BaSi3O7 (#5) was studied in DFT (r2SCAN), where its volume equals 14 A^3/atom.

Within r²SCAN+U, Fe7O9 (#12) is found to have an E_form of -1.5 eV/atom.